a-InGaZnO4 model prepared by cooling at 3 K/ps, Zn atom (with a share of the trapped electrons; neighbours O at 2.01, 2.07 and 2.07 Å; nearest metal Ga at 2.40 Å; 1.41 Å from the defect) at an O vacancy holding one H (charge -1; as H on metal; the missing O was bonded to 2 In and 1 Zn; nearest metals Zn at 1.4 Å, Ga at 1.5 Å, In at 2.4 Å, Zn at 2.9 Å and Zn at 3.5 Å)
functional: r2SCAN
remark: not checked against measurements; a learned potential made the glass; metals trap two of the electrons, and in HSE06 such forms are almost never as stable as charge +1; without the cell's charged background, about 0.2 eV higher per unit of positive charge; with the core hole its sign may differ
initial-state Zn 1s core-level binding energy shift relative to the Zn average in the defect-free film: 0.53 eV
initial-state zinc 1s core-electron binding energy minus that of the same atom without the defect: 0.44 eV